crystal & case & functional & remark & infrared intensity (per cell, field normal to the surface) [km/mol] \\
\hline
amorphous SiO$_2$ with 4.1 OH/nm² & band of the Si-O stretch of OH bonded to Si (mixed with the bend of OH bonded to Si; motion of the slab's own bonds; the highest in wavenumber of 3 such; one mode per cell) at the reacting site before the step O-H* + O-SiMe2(NMe2)* → (O)2SiMe2* + HNMe2 (earlier: SiMe2(NMe2)2 binds at O-H and loses NMe2 as HNMe2), cell area 1.5 nm² & r2SCAN+rVV10 & not checked against measurements; one small patch, and a learned potential made the glass & 0.0 \\
β-Si3N4(0001) with 6.0 NH2 and 6.0 NH per nm² & band of the antisymmetric Si-N stretch of NH bonded to two Si (one mode per cell) at the reacting site after the step N-H* + SiPh(OMe)3 → N-SiPh(OMe)2* + MeOH, 1.5 nm² cell & rev-vdW-DF2 & not checked against measurements; the product may have lower forms & 100 \\